Calculations on ordered AlSb0.5As0.5 [P-4m2, #115] with MACE-MPA-0 (machine-learned potential) yield an incompressibility of 60 GPa. With DFT-r2SCAN, we obtain for the ordered Si0.5Sn0.5(11-20) surface [P3m1, #156] (4.2-Å-thick slab passivated with hydrogen) (remark: doubtful: it includes the strain energy of another functional's geometry) a surface formation energy with respect to the bulk and H2 molecules of 0.289 J/m2. Calculations on a Sb atom occupying a Cu lattice site (Sb(Cu)) in CuRh2S4 [I41/amd, #141] (1-in-4 replacement) with DFT-PBEsol yield a unit cell dimension a of 6.977 Å, a c-axis length of 9.897 Å, an avg. dopant–NN distance (4 neighbors) of 2.536 Å and a volume change per atom of 4.914 %. Calculations on the neutral Te vacancy (V(Te)) (next to 2 Al and 2 Cd) in AgCd2AlTe4 [Pmm2, #25] (supercell of 32 atoms) with DFT-PBE (remark: doubtful: the average over energy may be far from the value at the Fermi level itself, and can even change the other way) yield a near-Fermi-level density of states (DOS, window half-width ≈ 0.4 eV) of 0.061 states/eV per atom. With DFT-PBE, we obtain for T′-Nd2CuO4 [I4/mmm] a magnetic moment per atom of 0.82 μ_B/atom. Calculations on the neutral Nb vacancy (Vac(Nb)) (3-fold site) in Ta3Nb2VN6 [P3, #143] (supercell of 36 atoms) with DFT-PBE yield an average nearest-neighbor outward relaxation at the defect site of 0.030 Å and a maximum displacement of a host atom from its unrelaxed position of 0.036 Å. With PET-MAD-S 1.6 (machine-learned potential), we obtain for Mg4Cu3AuSn4 [P-43m, #215] a heat of formation of -0.26 eV atom⁻¹. With DFT (LDA), we obtain for ordered Ta0.5Nb0.5Ru3 [P4/mmm, #123] a unit cell dimension a of 3.833 Å and a c-axis length of 7.665 Å. With DFT-PBEsol, we obtain for a Ni atom occupying an Au lattice site (Ni(Au)) in A15 V3Au (1-in-8 replacement) a near-Fermi-level density of states (DOS, window half-width ≈ 0.4 eV) of 1.367 states/eV per atom, a degree of spin polarisation around E_F of 2.50 % and a highest spin moment of any atom of 0.099 μB. With DFT-PBE, we obtain for half-Heusler LuPtBi [F-43m] (remark: doubtful: it includes the strain energy of another functional's geometry) a heat of formation of -0.89 eV atom⁻¹. Calculations on the LiBeAs(100) surface [P4/nmm, #129] (7.5 Å thin film) with DFT-PBE yield a γ_surf of 0.58 J/m2. With HSE06+D3(BJ), we obtain for the (010) surface of PbZnO2 [P21/m] (9.2 Å film) (remark: doubtful: the cells may differ in a second way, such as a distortion that only some of them made, so their differences needn't come from the stated change) a calculated energy band gap of 3.57 eV.